Relaxed structures from a DFT study of CoCp2 adsorbed on hydroxylated bixbyite Y2O3(111), with 3.1 bridging OH per nm²

They can include metastable forms and reference structures, such as a clean host or a free molecule. Learned potentials proposed many of the starting structures, and made any amorphous part.

A slab (C10CoH22O78Y48, net moment 1 μB), relaxed in r2SCAN+rVV10 with the first 49 atoms held:
159
Lattice="14.9658 0 0 -7.4829 12.9608 0 0 0 32" pbc="T T F"
H -1.825 3.313 5.002
H 5.525 9.718 5.001
H -3.696 12.884 5
H 0.259 6.599 5.153
H -1.896 9.438 5.152
H 1.629 9.884 5.155
O -1.912 3.443 5.949
O 5.454 9.578 5.948
O -3.539 12.895 5.947
O 0.044 6.606 6.089
O -1.782 9.615 6.089
O 1.737 9.692 6.09
O 3.625 6.319 6.573
O -3.821 6.657 6.573
O 0.195 12.936 6.573
O 10.947 0.073 6.771
O 9.253 3.142 6.771
O 2.075 3.438 6.77
O 5.58 3.372 6.772
O 7.615 6.438 6.772
O 9.425 9.44 6.77
Y -1.958 5.545 7.085
Y 3.656 8.487 7.086
Y -1.699 11.879 7.085
Y 3.739 2.058 7.239
Y 7.326 2.067 7.162
Y 11.31 2.204 7.24
Y 9.509 5.306 7.162
Y 5.612 5.577 7.162
Y 7.397 8.688 7.24
Y 1.765 5.472 7.426
Y -0.001 8.637 7.362
Y -3.624 8.691 7.426
Y 1.857 11.748 7.427
Y 0.221 2.395 7.503
Y -5.519 11.567 7.505
Y 5.295 11.95 7.504
O 1.839 0.818 7.775
O 13.335 1.179 7.775
O 7.274 10.954 7.776
O 5.481 0.798 8.087
O 11.531 4.343 8.086
O -0.264 4.528 8.118
O 5.435 7.81 8.087
O 3.69 10.464 8.118
O -3.429 10.92 8.118
O -1.657 7.545 8.301
O 1.773 7.75 8.301
O -0.12 10.617 8.302
O 7.57 2.316 9.301
O 5.709 5.241 9.3
O 9.172 5.391 9.301
O 11.035 1.931 9.475
O 3.64 2.433 9.474
O 7.772 8.587 9.475
O 2.038 5.146 9.641
O -4.042 8.616 9.641
O 2 12.149 9.642
O 0.232 2.152 9.74
O -5.734 11.679 9.742
O 5.5 12.081 9.739
Y 2.102 0.942 10.117
Y 13.096 1.345 10.115
Y 7.248 10.664 10.117
Y 5.619 1.335 10.187
Y 10.998 4.196 10.188
Y 5.832 7.42 10.187
Y 0.006 4.324 10.34
Y -3.739 10.788 10.338
Y 3.732 10.8 10.333
Y 7.484 4.317 10.355
Y 9.136 1.224 10.469
Y 3.978 4.431 10.464
Y 1.874 7.264 10.527
Y 9.336 7.295 10.466
Y -2.123 7.697 10.53
Y 0.243 10.949 10.527
O -0.253 6.497 10.906
O 1.975 9.49 10.9
O -1.729 9.922 10.908
O 4.027 0.012 11.018
O 12.94 3.476 11.018
O 5.478 9.461 11.018
O 7.194 0.07 11.177
O 11.305 6.195 11.175
O 3.948 6.688 11.172
O 5.791 3.222 11.382
O 9.278 3.397 11.382
O 7.382 6.329 11.381
O 13.186 0.872 12.352
O 1.647 1.097 12.354
O 7.604 10.984 12.352
O 3.442 4.255 12.546
O 9.449 7.846 12.549
O 9.551 0.846 12.554
O 0.28 4.17 12.579
O -4.012 10.631 12.572
O 3.725 11.113 12.567
O 1.648 7.388 12.837
O 0.257 10.689 12.844
O -1.9 7.836 12.853
Y -0.28 6.298 13.145
Y 2.163 9.569 13.12
Y -1.893 10.047 13.142
Y -1.753 3.169 13.225
Y 5.603 9.852 13.226
Y -3.86 12.887 13.224
Y 7.481 12.959 13.29
Y 3.681 6.383 13.416
Y -3.791 6.582 13.423
Y 0.106 12.951 13.421
Y 9.364 3.058 13.533
Y 5.452 3.319 13.532
Y 7.635 6.575 13.531
Y 11.311 0.163 13.572
Y 1.977 3.078 13.58
Y 9.157 9.709 13.572
O 7.357 2.209 13.915
O -2.105 5.207 13.872
O 9.373 5.26 13.911
O 5.722 5.481 13.908
O 4.001 8.538 13.892
O -1.921 12.163 13.885
O 3.826 1.949 14.093
O 11.361 2.325 14.099
O 7.253 8.668 14.087
O -0.042 2.034 14.569
O 5.735 11.902 14.565
O -5.701 11.974 14.566
O 2.215 5.076 14.836
O -4.205 8.527 14.821
O 1.988 12.265 14.831
H -0.272 2.035 15.501
H 5.839 11.7 15.498
H -5.586 12.17 15.5
H 2.004 8.157 15.702
H 0.681 10.522 15.698
H 2.239 5.162 15.791
C 0.933 8.285 15.812
H -4.053 8.579 15.766
C 0.229 9.546 15.817
H 1.974 12.302 15.79
H 0.192 6.186 16.041
C -0.022 7.242 15.958
C -1.15 9.278 15.999
H -1.926 10.023 16.116
C -1.289 7.861 16.175
H -2.208 7.329 16.366
Co 0.001 8.559 17.62
H 2.512 8.495 18.89
H 1.103 10.791 18.984
C 1.454 8.572 19.088
C 0.701 9.802 19.142
H 0.832 6.451 19.384
C 0.578 7.499 19.364
C -0.64 9.48 19.408
C -0.733 8.049 19.469
H -1.465 10.172 19.473
H -1.641 7.487 19.627

A slab (C10CoH22O78Y48, net moment 1 μB), relaxed in r2SCAN+rVV10 with the first 49 atoms held:
159
Lattice="14.9658 0 0 -7.4829 12.9608 0 0 0 32" pbc="T T F"
H -1.825 3.313 5.002
H 5.525 9.718 5.001
H -3.696 12.884 5
H 0.259 6.599 5.153
H -1.896 9.438 5.152
H 1.629 9.884 5.155
O -1.912 3.443 5.949
O 5.454 9.578 5.948
O -3.539 12.895 5.947
O 0.044 6.606 6.089
O -1.782 9.615 6.089
O 1.737 9.692 6.09
O 3.625 6.319 6.573
O -3.821 6.657 6.573
O 0.195 12.936 6.573
O 10.947 0.073 6.771
O 9.253 3.142 6.771
O 2.075 3.438 6.77
O 5.58 3.372 6.772
O 7.615 6.438 6.772
O 9.425 9.44 6.77
Y -1.958 5.545 7.085
Y 3.656 8.487 7.086
Y -1.699 11.879 7.085
Y 3.739 2.058 7.239
Y 7.326 2.067 7.162
Y 11.31 2.204 7.24
Y 9.509 5.306 7.162
Y 5.612 5.577 7.162
Y 7.397 8.688 7.24
Y 1.765 5.472 7.426
Y -0.001 8.637 7.362
Y -3.624 8.691 7.426
Y 1.857 11.748 7.427
Y 0.221 2.395 7.503
Y -5.519 11.567 7.505
Y 5.295 11.95 7.504
O 1.839 0.818 7.775
O 13.335 1.179 7.775
O 7.274 10.954 7.776
O 5.481 0.798 8.087
O 11.531 4.343 8.086
O -0.264 4.528 8.118
O 5.435 7.81 8.087
O 3.69 10.464 8.118
O -3.429 10.92 8.118
O -1.657 7.545 8.301
O 1.773 7.75 8.301
O -0.12 10.617 8.302
O 7.57 2.317 9.301
O 5.709 5.242 9.301
O 9.173 5.393 9.302
O 11.035 1.931 9.475
O 3.64 2.433 9.473
O 7.772 8.587 9.476
O 2.039 5.146 9.64
O -4.041 8.616 9.642
O 2 12.148 9.642
O 0.231 2.151 9.74
O -5.734 11.679 9.741
O 5.499 12.081 9.74
Y 2.102 0.942 10.116
Y 13.096 1.345 10.115
Y 7.248 10.665 10.117
Y 5.62 1.336 10.187
Y 10.998 4.197 10.188
Y 5.832 7.421 10.187
Y 0.006 4.323 10.34
Y -3.738 10.789 10.336
Y 3.731 10.8 10.335
Y 7.484 4.318 10.355
Y 9.135 1.225 10.468
Y 3.979 4.431 10.464
Y 1.874 7.263 10.525
Y 9.336 7.296 10.467
Y -2.121 7.697 10.53
Y 0.243 10.949 10.529
O -0.252 6.496 10.906
O 1.975 9.489 10.9
O -1.728 9.922 10.909
O 4.027 0.013 11.017
O 12.94 3.476 11.017
O 5.477 9.462 11.02
O 7.194 0.07 11.177
O 11.305 6.196 11.177
O 3.948 6.687 11.171
O 5.792 3.223 11.381
O 9.278 3.399 11.383
O 7.383 6.33 11.381
O 13.185 0.872 12.352
O 1.646 1.096 12.354
O 7.604 10.984 12.352
O 3.442 4.254 12.546
O 9.551 0.847 12.552
O 0.279 4.168 12.578
O 9.451 7.846 12.552
O -4.013 10.634 12.567
O 3.721 11.112 12.572
O 1.649 7.385 12.835
O 0.259 10.691 12.847
O -1.896 7.835 12.851
Y -0.278 6.294 13.147
Y 2.161 9.561 13.119
Y -1.896 10.045 13.143
Y -1.754 3.168 13.224
Y 5.603 9.852 13.227
Y -3.86 12.887 13.223
Y 7.48 12.959 13.29
Y 3.683 6.38 13.414
Y -3.787 6.584 13.423
Y 0.106 12.951 13.423
Y 9.364 3.06 13.533
Y 5.452 3.318 13.531
Y 7.636 6.576 13.531
Y 11.308 0.164 13.575
Y 1.976 3.078 13.58
Y 9.158 9.713 13.569
O 7.357 2.21 13.915
O -2.104 5.206 13.872
O 9.375 5.263 13.914
O 5.723 5.481 13.907
O 4.003 8.534 13.89
O -1.922 12.162 13.886
O 3.826 1.948 14.092
O 11.36 2.327 14.099
O 7.256 8.67 14.088
O -0.042 2.034 14.569
O 5.735 11.903 14.565
O -5.701 11.975 14.565
O 2.211 5.076 14.83
O -4.172 8.557 14.808
O 1.984 12.3 14.848
H -0.273 2.034 15.501
H 5.839 11.701 15.499
H -5.584 12.17 15.499
H 0.895 10.432 15.695
H 2.204 5.173 15.784
H 2.049 7.983 15.752
C 0.989 8.18 15.844
H -4.035 8.62 15.755
C 0.378 9.487 15.81
H 1.954 12.375 15.805
C -0.042 7.208 15.976
C -1.021 9.321 15.969
H 0.09 6.141 16.079
H -1.743 10.123 16.06
C -1.264 7.918 16.156
H -2.223 7.457 16.332
Co 0.031 8.553 17.623
H 1.674 10.442 18.938
H 2.373 7.842 19.04
C 0.998 9.619 19.119
C 1.374 8.226 19.175
C -0.389 9.715 19.346
H -0.979 10.617 19.34
C 0.215 7.469 19.429
C -0.89 8.38 19.449
H 0.152 6.395 19.502
H -1.926 8.106 19.582

A slab (C10CoH22O78Y48, net moment 1 μB), relaxed in r2SCAN+rVV10 with the first 49 atoms held:
159
Lattice="14.9658 0 0 -7.4829 12.9608 0 0 0 32" pbc="T T F"
H -1.825 3.313 5.002
H 5.525 9.718 5.001
H -3.696 12.884 5
H 0.259 6.599 5.153
H -1.896 9.438 5.152
H 1.629 9.884 5.155
O -1.912 3.443 5.949
O 5.454 9.578 5.948
O -3.539 12.895 5.947
O 0.044 6.606 6.089
O -1.782 9.615 6.089
O 1.737 9.692 6.09
O 3.625 6.319 6.573
O -3.821 6.657 6.573
O 0.195 12.936 6.573
O 10.947 0.073 6.771
O 9.253 3.142 6.771
O 2.075 3.438 6.77
O 5.58 3.372 6.772
O 7.615 6.438 6.772
O 9.425 9.44 6.77
Y -1.958 5.545 7.085
Y 3.656 8.487 7.086
Y -1.699 11.879 7.085
Y 3.739 2.058 7.239
Y 7.326 2.067 7.162
Y 11.31 2.204 7.24
Y 9.509 5.306 7.162
Y 5.612 5.577 7.162
Y 7.397 8.688 7.24
Y 1.765 5.472 7.426
Y -0.001 8.637 7.362
Y -3.624 8.691 7.426
Y 1.857 11.748 7.427
Y 0.221 2.395 7.503
Y -5.519 11.567 7.505
Y 5.295 11.95 7.504
O 1.839 0.818 7.775
O 13.335 1.179 7.775
O 7.274 10.954 7.776
O 5.481 0.798 8.087
O 11.531 4.343 8.086
O -0.264 4.528 8.118
O 5.435 7.81 8.087
O 3.69 10.464 8.118
O -3.429 10.92 8.118
O -1.657 7.545 8.301
O 1.773 7.75 8.301
O -0.12 10.617 8.302
O 7.569 2.314 9.302
O 5.707 5.241 9.301
O 9.17 5.389 9.3
O 11.036 1.93 9.475
O 3.64 2.433 9.475
O 7.771 8.586 9.474
O 2.04 5.149 9.641
O -4.045 8.617 9.64
O 2.001 12.146 9.642
O 0.232 2.153 9.739
O -5.734 11.68 9.741
O 5.5 12.081 9.741
Y 2.102 0.942 10.116
Y 13.097 1.346 10.116
Y 7.249 10.664 10.117
Y 5.62 1.332 10.188
Y 10.996 4.193 10.187
Y 5.832 7.421 10.187
Y 0.007 4.323 10.335
Y -3.74 10.789 10.34
Y 3.731 10.797 10.337
Y 7.482 4.315 10.355
Y 9.135 1.222 10.468
Y 3.978 4.431 10.467
Y 1.879 7.27 10.529
Y 9.332 7.294 10.463
Y -2.129 7.701 10.525
Y 0.245 10.944 10.531
O -0.251 6.501 10.899
O 1.976 9.49 10.909
O -1.73 9.925 10.906
O 4.026 0.011 11.018
O 12.94 3.481 11.019
O 5.482 9.461 11.017
O 7.198 0.066 11.178
O 11.302 6.192 11.17
O 3.949 6.689 11.177
O 5.789 3.221 11.383
O 9.276 3.396 11.381
O 7.38 6.328 11.381
O 13.196 0.878 12.351
O 1.648 1.1 12.353
O 7.611 10.981 12.354
O 9.448 7.847 12.545
O 9.554 0.847 12.553
O 0.282 4.178 12.572
O 3.443 4.26 12.551
O -4.012 10.629 12.578
O 3.734 11.113 12.568
O 1.647 7.384 12.847
O -1.911 7.834 12.834
O 0.252 10.679 12.852
Y -0.283 6.303 13.118
Y 2.166 9.574 13.145
Y -1.892 10.048 13.146
Y -1.75 3.176 13.227
Y 5.61 9.854 13.223
Y -3.86 12.889 13.225
Y -7.481 12.959 13.29
Y 3.682 6.387 13.423
Y -3.798 6.575 13.413
Y 0.114 12.943 13.423
Y 9.362 3.054 13.531
Y 5.453 3.315 13.533
Y 7.632 6.574 13.531
Y 11.318 0.167 13.569
Y 1.974 3.08 13.576
Y 9.162 9.704 13.58
O 7.355 2.204 13.914
O -2.092 5.221 13.889
O 9.369 5.258 13.907
O 5.721 5.478 13.915
O 4.012 8.538 13.886
O -1.92 12.173 13.873
O 3.82 1.953 14.099
O 11.365 2.336 14.088
O 7.259 8.667 14.093
O -0.041 2.037 14.565
O 5.74 11.905 14.566
O -5.698 11.974 14.569
O 2.185 5.084 14.85
O -4.19 8.502 14.83
O 2.015 12.289 14.808
H -0.268 2.048 15.499
H 5.851 11.706 15.499
H -5.583 12.174 15.502
H 1.114 6.96 15.693
H -1.585 7.18 15.742
H 2.267 5.072 15.807
C 0.553 7.879 15.81
C -0.886 8.001 15.837
H -4.106 8.457 15.785
H 2 12.137 15.755
C 1.106 9.174 15.969
C -1.214 9.378 15.975
H 2.161 9.4 16.062
H -2.205 9.796 16.076
C 0.012 10.083 16.159
H 0.089 11.144 16.338
Co -0.091 8.64 17.621
H 0.797 6.297 18.934
H -1.827 6.897 19.016
C 0.386 7.279 19.115
C -1.021 7.6 19.16
C 1.118 8.459 19.352
H 2.192 8.556 19.355
C -1.15 8.977 19.421
H -2.07 9.535 19.489
C 0.172 9.526 19.453
H 0.415 10.569 19.591

A slab (C10CoH22O78Y48, net moment 1 μB), relaxed in r2SCAN+rVV10 with the first 49 atoms held:
159
Lattice="14.9658 0 0 -7.4829 12.9608 0 0 0 32" pbc="T T F"
H -1.825 3.313 5.002
H 5.525 9.718 5.001
H -3.696 12.884 5
H 0.259 6.599 5.153
H -1.896 9.438 5.152
H 1.629 9.884 5.155
O -1.912 3.443 5.949
O 5.454 9.578 5.948
O -3.539 12.895 5.947
O 0.044 6.606 6.089
O -1.782 9.615 6.089
O 1.737 9.692 6.09
O 3.625 6.319 6.573
O -3.821 6.657 6.573
O 0.195 12.936 6.573
O 10.947 0.073 6.771
O 9.253 3.142 6.771
O 2.075 3.438 6.77
O 5.58 3.372 6.772
O 7.615 6.438 6.772
O 9.425 9.44 6.77
Y -1.958 5.545 7.085
Y 3.656 8.487 7.086
Y -1.699 11.879 7.085
Y 3.739 2.058 7.239
Y 7.326 2.067 7.162
Y 11.31 2.204 7.24
Y 9.509 5.306 7.162
Y 5.612 5.577 7.162
Y 7.397 8.688 7.24
Y 1.765 5.472 7.426
Y -0.001 8.637 7.362
Y -3.624 8.691 7.426
Y 1.857 11.748 7.427
Y 0.221 2.395 7.503
Y -5.519 11.567 7.505
Y 5.295 11.95 7.504
O 1.839 0.818 7.775
O 13.335 1.179 7.775
O 7.274 10.954 7.776
O 5.481 0.798 8.087
O 11.531 4.343 8.086
O -0.264 4.528 8.118
O 5.435 7.81 8.087
O 3.69 10.464 8.118
O -3.429 10.92 8.118
O -1.657 7.545 8.301
O 1.773 7.75 8.301
O -0.12 10.617 8.302
O 7.571 2.316 9.308
O 5.7 5.242 9.309
O 9.17 5.395 9.307
O 11.027 1.925 9.477
O 3.639 2.445 9.478
O 7.778 8.581 9.479
O 2.045 5.157 9.644
O -4.043 8.608 9.644
O 1.992 12.15 9.643
O 0.229 2.146 9.734
O -5.735 11.684 9.737
O 5.508 12.08 9.734
Y 2.101 0.944 10.113
Y 13.094 1.342 10.111
Y 7.255 10.662 10.115
Y 5.613 1.346 10.187
Y 10.991 4.19 10.188
Y 5.839 7.421 10.188
Y 0.005 4.32 10.323
Y -3.736 10.789 10.332
Y 3.735 10.801 10.321
Y 7.482 4.318 10.361
Y 9.131 1.216 10.483
Y 3.97 4.444 10.489
Y 1.873 7.295 10.535
Y 9.344 7.294 10.49
Y -2.11 7.685 10.534
Y 0.218 10.933 10.537
O -0.226 6.483 10.903
O 1.977 9.523 10.907
O -1.753 9.905 10.918
O 4.026 0.024 11.012
O 12.93 3.468 11.009
O 5.492 9.456 11.015
O 7.185 0.067 11.181
O 11.307 6.185 11.185
O 3.945 6.706 11.191
O 5.781 3.232 11.395
O 9.273 3.39 11.393
O 7.387 6.33 11.396
O 13.182 0.862 12.353
O 1.641 1.109 12.353
O 7.622 10.977 12.357
O 0.269 4.121 12.534
O -4.043 10.66 12.543
O 3.78 11.132 12.53
O 9.536 0.826 12.585
O 3.43 4.292 12.591
O 9.474 7.838 12.59
O 1.643 7.465 12.84
O -1.858 7.789 12.822
O 0.199 10.655 12.84
Y -0.226 6.241 13.14
Y 2.181 9.679 13.142
Y -1.762 3.152 13.214
Y 5.63 9.852 13.22
Y -1.969 9.995 13.183
Y -3.862 12.9 13.218
Y 7.484 12.956 13.289
Y 3.648 6.436 13.419
Y -3.74 6.579 13.425
Y 0.079 12.916 13.402
Y 9.355 3.053 13.544
Y 5.446 3.334 13.546
Y 7.642 6.572 13.547
Y 11.318 0.144 13.574
Y 1.948 3.084 13.576
Y 9.186 9.721 13.584
O 7.346 2.197 13.921
O -2.07 5.189 13.876
O 9.385 5.261 13.927
O 5.701 5.504 13.93
O 4.002 8.582 13.915
O -1.943 12.152 13.879
O 3.809 1.971 14.101
O 11.353 2.308 14.102
O 7.282 8.672 14.103
O -0.049 2.031 14.567
O 5.743 11.897 14.568
O -5.698 11.985 14.568
O 1.871 5.232 14.707
H 0.592 8.115 14.689
O -3.899 8.708 14.69
O 2.013 11.956 14.685
H -0.275 10.572 15.444
H -0.288 2.033 15.498
C -0.069 8.34 15.521
H 5.854 11.687 15.499
H -5.572 12.182 15.499
H -3.629 8.721 15.613
H 1.923 11.744 15.617
H 1.781 5.388 15.651
C -0.535 9.63 15.905
H 3.313 8.833 16.232
H -0.463 6.295 16.385
C -0.601 7.365 16.441
C -1.22 9.46 17.142
C 2.777 8.854 17.177
C -1.324 8.058 17.428
Co 0.699 8.71 17.371
H 2.436 11.023 17.57
H 2.644 6.671 17.682
H -1.643 10.256 17.736
C 2.325 9.993 17.872
C 2.412 7.69 17.95
H -1.816 7.621 18.283
C 1.601 9.537 19.019
C 1.735 8.116 19.111
H 1.096 10.168 19.735
H 1.317 7.485 19.88

A slab (C10CoH22O78Y48, net moment 1 μB), relaxed in r2SCAN+rVV10 with the first 49 atoms held:
159
Lattice="14.9658 0 0 -7.4829 12.9608 0 0 0 32" pbc="T T F"
H -1.825 3.313 5.002
H 5.525 9.718 5.001
H -3.696 12.884 5
H 0.259 6.599 5.153
H -1.896 9.438 5.152
H 1.629 9.884 5.155
O -1.912 3.443 5.949
O 5.454 9.578 5.948
O -3.539 12.895 5.947
O 0.044 6.606 6.089
O -1.782 9.615 6.089
O 1.737 9.692 6.09
O 3.625 6.319 6.573
O -3.821 6.657 6.573
O 0.195 12.936 6.573
O 10.947 0.073 6.771
O 9.253 3.142 6.771
O 2.075 3.438 6.77
O 5.58 3.372 6.772
O 7.615 6.438 6.772
O 9.425 9.44 6.77
Y -1.958 5.545 7.085
Y 3.656 8.487 7.086
Y -1.699 11.879 7.085
Y 3.739 2.058 7.239
Y 7.326 2.067 7.162
Y 11.31 2.204 7.24
Y 9.509 5.306 7.162
Y 5.612 5.577 7.162
Y 7.397 8.688 7.24
Y 1.765 5.472 7.426
Y -0.001 8.637 7.362
Y -3.624 8.691 7.426
Y 1.857 11.748 7.427
Y 0.221 2.395 7.503
Y -5.519 11.567 7.505
Y 5.295 11.95 7.504
O 1.839 0.818 7.775
O 13.335 1.179 7.775
O 7.274 10.954 7.776
O 5.481 0.798 8.087
O 11.531 4.343 8.086
O -0.264 4.528 8.118
O 5.435 7.81 8.087
O 3.69 10.464 8.118
O -3.429 10.92 8.118
O -1.657 7.545 8.301
O 1.773 7.75 8.301
O -0.12 10.617 8.302
O 7.568 2.319 9.3
O 5.707 5.243 9.301
O 9.172 5.393 9.301
O 11.035 1.932 9.474
O 3.639 2.433 9.474
O 7.772 8.587 9.475
O 2.038 5.148 9.641
O -4.042 8.615 9.642
O 2.003 12.149 9.641
O 0.232 2.151 9.74
O -5.733 11.679 9.74
O 5.5 12.081 9.741
Y 2.102 0.941 10.116
Y 13.096 1.345 10.116
Y 7.249 10.664 10.116
Y 5.619 1.336 10.187
Y 10.996 4.194 10.187
Y 5.829 7.422 10.189
Y 0.006 4.324 10.337
Y -3.74 10.789 10.334
Y 3.732 10.8 10.341
Y 7.482 4.318 10.355
Y 9.136 1.226 10.464
Y 3.977 4.433 10.466
Y 1.875 7.269 10.529
Y 9.334 7.295 10.468
Y -2.125 7.693 10.527
Y 0.251 10.948 10.527
O -0.25 6.498 10.907
O 1.979 9.489 10.905
O -1.727 9.923 10.901
O 4.029 0.009 11.019
O 12.938 3.477 11.017
O 5.481 9.464 11.019
O 7.196 0.071 11.172
O 11.304 6.191 11.177
O 3.944 6.688 11.175
O 5.79 3.224 11.381
O 9.276 3.4 11.381
O 7.381 6.332 11.382
O 13.189 0.874 12.354
O 1.648 1.089 12.352
O 7.613 10.979 12.353
O 9.556 0.849 12.545
O 3.442 4.255 12.549
O 0.278 4.167 12.571
O 9.454 7.844 12.553
O -4.006 10.625 12.569
O 3.727 11.114 12.58
O -1.908 7.836 12.845
O 0.259 10.691 12.837
O 1.643 7.392 12.851
Y -0.275 6.294 13.142
Y 2.165 9.564 13.144
Y -1.887 10.046 13.12
Y -1.751 3.17 13.224
Y 5.61 9.854 13.226
Y -3.855 12.883 13.226
Y 7.482 12.956 13.29
Y 3.674 6.382 13.422
Y -3.79 6.573 13.422
Y 0.111 12.955 13.416
Y 9.362 3.058 13.531
Y 5.45 3.32 13.531
Y 7.631 6.576 13.533
Y 11.307 0.169 13.581
Y 1.974 3.071 13.572
Y 9.166 9.709 13.574
O 7.354 2.211 13.907
O -2.094 5.212 13.884
O 9.37 5.262 13.915
O 5.719 5.483 13.911
O 4.022 8.53 13.872
O -1.915 12.154 13.892
O 3.828 1.943 14.087
O 11.362 2.336 14.093
O 7.267 8.671 14.099
O -0.041 2.033 14.566
O 5.738 11.903 14.569
O -5.697 11.972 14.565
O 2.189 5.054 14.819
O -4.148 8.539 14.837
O 1.975 12.347 14.839
H -0.268 2.034 15.499
H 5.852 11.704 15.502
H -5.574 12.164 15.498
H -1.983 8.313 15.707
H -0.586 10.634 15.719
H 2.071 5.157 15.764
C -0.911 8.405 15.821
H -4.179 8.502 15.796
C -0.164 9.641 15.82
H 1.889 12.327 15.794
C 0.007 7.338 15.988
C 1.216 9.328 15.954
H 2.028 10.037 16.037
H -0.255 6.294 16.099
C 1.308 7.919 16.158
H 2.227 7.383 16.338
Co 0.074 8.68 17.619
H -1.307 10.763 18.901
H -2.36 8.285 19.043
C -0.753 9.858 19.094
C -1.319 8.534 19.178
C 0.638 9.771 19.348
H 1.34 10.589 19.349
C -0.269 7.632 19.414
H -0.349 6.559 19.487
C 0.953 8.39 19.456
H 1.941 7.976 19.596

A slab (C10CoH22O78Y48, net moment 1 μB), relaxed in r2SCAN+rVV10 with the first 49 atoms held:
159
Lattice="14.9658 0 0 -7.4829 12.9608 0 0 0 32" pbc="T T F"
H -1.825 3.313 5.002
H 5.525 9.718 5.001
H -3.696 12.884 5
H 0.259 6.599 5.153
H -1.896 9.438 5.152
H 1.629 9.884 5.155
O -1.912 3.443 5.949
O 5.454 9.578 5.948
O -3.539 12.895 5.947
O 0.044 6.606 6.089
O -1.782 9.615 6.089
O 1.737 9.692 6.09
O 3.625 6.319 6.573
O -3.821 6.657 6.573
O 0.195 12.936 6.573
O 10.947 0.073 6.771
O 9.253 3.142 6.771
O 2.075 3.438 6.77
O 5.58 3.372 6.772
O 7.615 6.438 6.772
O 9.425 9.44 6.77
Y -1.958 5.545 7.085
Y 3.656 8.487 7.086
Y -1.699 11.879 7.085
Y 3.739 2.058 7.239
Y 7.326 2.067 7.162
Y 11.31 2.204 7.24
Y 9.509 5.306 7.162
Y 5.612 5.577 7.162
Y 7.397 8.688 7.24
Y 1.765 5.472 7.426
Y -0.001 8.637 7.362
Y -3.624 8.691 7.426
Y 1.857 11.748 7.427
Y 0.221 2.395 7.503
Y -5.519 11.567 7.505
Y 5.295 11.95 7.504
O 1.839 0.818 7.775
O 13.335 1.179 7.775
O 7.274 10.954 7.776
O 5.481 0.798 8.087
O 11.531 4.343 8.086
O -0.264 4.528 8.118
O 5.435 7.81 8.087
O 3.69 10.464 8.118
O -3.429 10.92 8.118
O -1.657 7.545 8.301
O 1.773 7.75 8.301
O -0.12 10.617 8.302
O 7.572 2.318 9.307
O 5.704 5.242 9.309
O 9.174 5.398 9.309
O 11.026 1.929 9.478
O 3.639 2.444 9.477
O 7.782 8.581 9.479
O 2.045 5.156 9.643
O -4.037 8.605 9.645
O 1.994 12.153 9.644
O 0.227 2.146 9.733
O -5.737 11.685 9.735
O 5.504 12.08 9.736
Y 2.1 0.946 10.111
Y 13.091 1.341 10.113
Y 7.251 10.664 10.113
Y 5.617 1.343 10.188
Y 10.992 4.188 10.188
Y 5.843 7.421 10.187
Y 0.006 4.319 10.32
Y -3.742 10.79 10.323
Y 3.73 10.797 10.331
Y 7.483 4.318 10.361
Y 9.129 1.217 10.489
Y 3.971 4.441 10.486
Y 1.877 7.3 10.537
Y 9.348 7.295 10.49
Y -2.099 7.685 10.536
Y 0.229 10.941 10.534
O -0.221 6.481 10.908
O 1.973 9.522 10.916
O -1.753 9.909 10.904
O 4.023 0.024 11.009
O 12.928 3.471 11.014
O 5.492 9.457 11.012
O 7.187 0.073 11.185
O 11.321 6.186 11.192
O 3.949 6.7 11.183
O 5.783 3.231 11.394
O 9.274 3.394 11.395
O 7.393 6.333 11.396
O 13.18 0.865 12.355
O 1.64 1.109 12.353
O 7.624 10.979 12.353
O 0.27 4.111 12.527
O -4.046 10.661 12.534
O 3.772 11.128 12.542
O 9.535 0.832 12.589
O 3.429 4.286 12.588
O 9.487 7.838 12.592
O 1.646 7.459 12.842
O -1.834 7.801 12.844
O 0.194 10.673 12.819
Y -0.186 6.222 13.143
Y -1.962 10.03 13.139
Y -1.764 3.151 13.217
Y 2.16 9.666 13.181
Y 5.622 9.85 13.218
Y -3.871 12.905 13.214
Y 7.479 12.956 13.288
Y 3.66 6.431 13.405
Y -3.729 6.578 13.422
Y 0.086 12.907 13.424
Y 9.355 3.052 13.547
Y 5.45 3.328 13.545
Y 7.649 6.571 13.546
Y 11.31 0.14 13.584
Y 1.948 3.08 13.576
Y 9.181 9.725 13.575
O 7.347 2.199 13.927
O -2.048 5.196 13.912
O 9.401 5.266 13.931
O 5.712 5.496 13.922
O 4.013 8.564 13.882
O -1.953 12.154 13.876
O 3.807 1.97 14.102
O 11.354 2.313 14.102
O 7.287 8.671 14.1
O -0.051 2.032 14.568
H -0.61 8.396 14.627
O 5.746 11.897 14.567
O -5.699 11.982 14.567
O 1.848 5.235 14.685
O -3.894 8.717 14.709
O 2.009 11.984 14.689
H -0.288 2.037 15.499
H 1.923 8.016 15.537
C -0.151 8.87 15.489
H 5.854 11.69 15.499
H -5.578 12.188 15.497
H 1.702 5.42 15.617
H 1.886 11.739 15.61
H -3.715 8.722 15.653
C 1.181 8.684 15.951
H -1.239 5.591 16.213
H -1.824 10.178 16.252
C -0.817 9.803 16.365
C -1.051 6.096 17.155
C 1.283 9.39 17.186
Co -0.282 8.041 17.349
C 0.08 10.14 17.395
H -2.985 7.193 17.452
H 1.013 5.487 17.744
C -1.993 6.969 17.815
H 2.151 9.401 17.829
C 0.109 6.04 17.95
H -0.126 10.79 18.231
C -1.421 7.426 19.022
C -0.084 6.928 19.061
H -1.87 8.103 19.731
H 0.641 7.131 19.834
